Q: What does r2SCAN give for a (310)-oriented surface of AlCsO<sub>2</sub> (space group #139)?
A: The ionization potential is 3.88 eV.

Task: estimate the r2SCAN+rVV10 result for a (010)-oriented surface of I<sub>2</sub>MgN<sub>2</sub>Zn<sub>3</sub> (space group #61).
Answer: ionization potential 5.82 eV

Q: What does r2SCAN+rVV10 give for a (110)-oriented surface of InPSi<sub>2</sub> (space group #31)?
A: The ionization potential is 5.18 eV.

Task: estimate the r2SCAN+rVV10 result for a (010)-oriented surface of I<sub>3</sub>Ru (space group #59).
Answer: ionization potential 5.41 eV

Q: What does r2SCAN give for a (11-24)-oriented surface of AuKTe (space group #194)?
A: The ionization potential is 4.04 eV.

Q: What does r2SCAN give for a (130)-oriented surface of O<sub>8</sub>V<sub>2</sub>Zn<sub>3</sub> (space group #64)?
A: The ionization potential is 7.93 eV.

Task: estimate the r2SCAN+rVV10 result for a (0001)-oriented surface of InLaS<sub>2</sub> (space group #166).
Answer: ionization potential 5.04 eV

Task: estimate the r2SCAN+rVV10 result for a (11-20)-oriented surface of CuPSSi (space group #160).
Answer: ionization potential 5.14 eV

Q: What does r2SCAN+rVV10 give for a (0001)-oriented surface of S<sub>3</sub>ScSi (space group #162)?
A: The ionization potential is 6.51 eV.

Q: What does r2SCAN give for a (001)-oriented surface of Ga<sub>2</sub>HgO<sub>4</sub> (space group #62)?
A: The ionization potential is 6.27 eV.

Task: estimate the r2SCAN result for a (0001)-oriented surface of γ-BBe<sub>2</sub>FO<sub>3</sub>.
Answer: ionization potential 9.02 eV

Q: What does r2SCAN give for a (0001)-oriented surface of NNbS (space group #166)?
A: The ionization potential is 6.67 eV.

Task: estimate the r2SCAN+rVV10 result for a (310)-oriented surface of CF<sub>4</sub> (space group #217).
Answer: ionization potential 10.83 eV

Task: estimate the r2SCAN result for a (001)-oriented surface of Cu<sub>2</sub>LiS<sub>4</sub>V (space group #111).
Answer: ionization potential 4.97 eV

Q: What does r2SCAN give for a (120)-oriented surface of wurtzite-derived orthorhombic N<sub>2</sub>SnZn (space group #33)?
A: The ionization potential is 5.13 eV.

Q: What does r2SCAN+rVV10 give for a (11-20)-oriented surface of HgMg<sub>2</sub>Te<sub>3</sub> (space group #156)?
A: The ionization potential is 5.61 eV.